cubic In₄GeTe₄ (space group Pa3̄) was studied in HSE06, where its calculated electronic band gap equals 1.07 eV.

AcCo2Si2 (space group P4/nmm) was studied in r²SCAN, where its calculated electronic band gap equals 0.00 eV.

Within r²SCAN, tetragonal LaPt₁₂ intermetallic (space group I4/mmm) is found to have a calculated electronic band gap of 0.00 eV.

orthorhombic zinc germanium nitride was studied in r²SCAN, where its calculated electronic band gap equals 2.30 eV. Experimentally, it has a band gap of 3.4 eV (photoluminescence).

Within HSE06, monoclinic Y₂CoMnO₆ (yttrium cobalt manganese oxide) (space group P2₁/c) is found to have a calculated electronic band gap of 1.72 eV.

Within HSE06, cubic ordered In₀.₇₅Al₁.₂₅O₃ (space group Ia3̄d) is found to have a calculated electronic band gap of 4.26 eV.

Within HSE06+D3, m-gallium telluride is found to have a calculated electronic band gap of 1.53 eV. In experiments on GaTe (C2/m), the band gap is 1.66 eV (298 K).

cubic Hf₃SiO₈ (space group P4̄3m) was studied in HSE06, where its calculated electronic band gap equals 6.06 eV.

tetragonal indium tantalate (space group P4/m) was studied in r²SCAN, where its calculated electronic band gap equals 3.84 eV.

cubic RuSi₆₄ (ruthenium silicide) (space group P4̄3m) was studied in HSE06, where its calculated electronic band gap equals 0.82 eV.

Within r²SCAN, orthorhombic HoCoSn intermetallic (space group Pnma) (remark: 4f levels left out) is found to have a calculated electronic band gap of 0.00 eV.

monoclinic NaNbN₂ (sodium niobium nitride) (space group P2₁/c) was studied in r²SCAN, where its calculated electronic band gap equals 1.87 eV.